DFT results

Calculations on Mn2AlZn (space group #123) with RPA@PBEsol (remark: doubtful: it includes the strain energy of another functional's geometry) yield a ΔE_mix vs. P4/mmm MnAl and P4/mmm MnZn of -3.407 meV atom⁻¹.